When Zn₂CdRbCsO₄ in #8 is calculated with mTASK, the electron band mass is 0.43 m₀.
We ran DFT-PBEsol on AlAgMg₂Se₄ in #121 (+2.4% biaxial (001) strain at constant perpendicular cell length) (remark: without LO-TO splitting) and found that its top zone-centre optical mode is 331 cm-1.
When In₂CoSc₃ in #123 ((110) plane strained biaxially by -2.4%) is calculated with DFT-r2SCAN (remark: without LO-TO splitting), the top zone-centre optical mode is 280 cm-1.
We ran SOGGA on PdRuAs in #216 and found that its formation energy per atom is -0.2 eV/atom.